HfSSe/SnS2 heterobilayer, HfSSe top layer (S-Hf-Se from below) offset by 1/6 of the cell's long diagonal from AbC CbA stacking, sites lettered from the bottom, anions in capitals, strained to a common lattice, AbC AcB is at 1/3 by r2SCAN+rVV10 (remark: not checked against measurements) => relative stacking energy (AbC AcB set to zero) 37.64 meV per unit cell, vertical distance between the nearest atomic planes of adjacent layers 3.423 angstrom, potential step (top vacuum minus bottom vacuum) -69.7 mV
a bilayer of SnSSe (Se-Sn-S from the bottom) on ZrSe2 midway between AbC AcB and AbC BaC stacking, sites lettered from the bottom, anions in capitals, strained to a common lattice by DFT (LDA) (remark: not checked against measurements; rough, as the gap is nearly or fully closed) => relative stacking energy (AbC AcB set to zero) 30.80 meV per unit cell, vertical distance between the nearest atomic planes of adjacent layers 2.991 angstrom, potential step (top vacuum minus bottom vacuum) -233.9 mV
bilayer of BiTeI (I-Bi-Te from the bottom) on BiTeI (Te-Bi-I from the bottom) midway between AbC AcB and AbC BaC stacking, sites lettered from the bottom, anions in capitals by optB86b-vdW (remark: not checked against measurements; sensitive to the choice of valence shells) => relative stacking energy (AbC AcB set to zero) 17.92 meV per unit cell, vertical distance between the nearest atomic planes of adjacent layers 3.423 angstrom
bilayer of HfSSe (Se-Hf-S from the bottom) on HfSSe (S-Hf-Se from the bottom) in AbC CbA stacking, sites lettered from the bottom, anions in capitals by DFT (LDA) (remark: not checked against measurements) => relative stacking energy (AbC AcB set to zero) 62.94 meV per unit cell, vertical distance between the nearest atomic planes of adjacent layers 3.538 angstrom
a bilayer of ZrSSe (Se-Zr-S from the bottom) on HfSe2 midway between AbC AcB and AbC BaC stacking, sites lettered from the bottom, anions in capitals, strained to a common lattice by HSE06-D3(BJ) on r2SCAN+rVV10 geometries (remark: not checked against measurements; sensitive to the layer spacing, which this method didn't relax) => relative stacking energy (AbC AcB set to zero) 20.78 meV per unit cell
an antiparallel bilayer of CdI2-type ZnBr2 in AbC CbA stacking, sites lettered from the bottom, anions in capitals by HSE06-D3(BJ) on r2SCAN+rVV10 geometries (remark: not checked against measurements; sensitive to the layer spacing, which this method didn't relax) => relative stacking energy (AbC AcB set to zero) 66.11 meV per unit cell
HfSSe (Se-Hf-S from the top) on HfS2 halfway between AbC AcB and AbC BaC stacking, sites lettered from the bottom, anions in capitals, strained to a common lattice by DFT (LDA) (remark: not checked against measurements) => relative stacking energy (AbC AcB set to zero) 9.31 meV per unit cell, vertical distance between the nearest atomic planes of adjacent layers 2.978 angstrom, potential step (top vacuum minus bottom vacuum) -25.8 mV
SnSSe/ZrS2 heterobilayer, SnSSe top layer (Se-Sn-S from below) offset by 7/12 of the cell's long diagonal from AbC CbA stacking, sites lettered from the bottom, anions in capitals, strained to a common lattice, AbC AcB is at 1/3 by r2SCAN+rVV10 (remark: not checked against measurements) => relative stacking energy (AbC AcB set to zero) 17.89 meV per unit cell, vertical distance between the nearest atomic planes of adjacent layers 3.214 angstrom, potential step (top vacuum minus bottom vacuum) -271.6 mV
an antiparallel bilayer of CdI2-type PbCl2 in AbC CbA stacking, sites lettered from the bottom, anions in capitals by r2SCAN+rVV10 (remark: not checked against measurements) => relative stacking energy (AbC AcB set to zero) 93.48 meV per unit cell, vertical distance between the nearest atomic planes of adjacent layers 3.690 angstrom
CdCl2 layer stacked antiparallel on ZrSe2 in the AbC CbA configuration, sites lettered from the bottom, anions in capitals, strained to a common lattice by r2SCAN+rVV10 (remark: not checked against measurements) => relative stacking energy (AbC AcB set to zero) 66.28 meV per unit cell, vertical distance between the nearest atomic planes of adjacent layers 3.705 angstrom, potential step (top vacuum minus bottom vacuum) 74.4 mV
PtSSe-on-PtSe2 bilayer, AbC CbA stacked, with the PtSSe layer ordered Se-Pt-S upward, sites lettered from the bottom, anions in capitals, strained to a common lattice by r2SCAN+rVV10 (remark: not checked against measurements) => relative stacking energy (AbC AcB set to zero) 98.86 meV per unit cell, vertical distance between the nearest atomic planes of adjacent layers 3.866 angstrom, potential step (top vacuum minus bottom vacuum) -720.6 mV
SnSSe-on-PtSe2 bilayer, AbC CbA stacked, with the SnSSe layer ordered Se-Sn-S upward, sites lettered from the bottom, anions in capitals, strained to a common lattice by DFT (LDA) (remark: not checked against measurements; rough, as the gap is nearly or fully closed) => relative stacking energy (AbC AcB set to zero) 77.15 meV per unit cell, vertical distance between the nearest atomic planes of adjacent layers 3.557 angstrom, potential step (top vacuum minus bottom vacuum) -254.3 mV
antiparallel bilayer of MgBr2 on ZrSe2 halfway between AbC AcB and AbC BaC stacking, sites lettered from the bottom, anions in capitals, strained to a common lattice by optB86b-vdW (remark: not checked against measurements; sensitive to the choice of valence shells) => relative stacking energy (AbC AcB set to zero) 16.71 meV per unit cell, vertical distance between the nearest atomic planes of adjacent layers 3.296 angstrom
antiparallel bilayer of CdCl2 on SnSe2 halfway between AbC AcB and AbC BaC stacking, sites lettered from the bottom, anions in capitals, strained to a common lattice by r2SCAN+rVV10 (remark: not checked against measurements) => relative stacking energy (AbC AcB set to zero) 14.18 meV per unit cell, vertical distance between the nearest atomic planes of adjacent layers 3.247 angstrom, potential step (top vacuum minus bottom vacuum) 59.6 mV
ZrSSe (S-Zr-Se from the top) on ZrSe2 halfway between AbC AcB and AbC BaC stacking, sites lettered from the bottom, anions in capitals, strained to a common lattice by rev-vdW-DF2 (remark: not checked against measurements; sensitive to the choice of valence shells) => relative stacking energy (AbC AcB set to zero) 14.74 meV per unit cell, vertical distance between the nearest atomic planes of adjacent layers 3.154 angstrom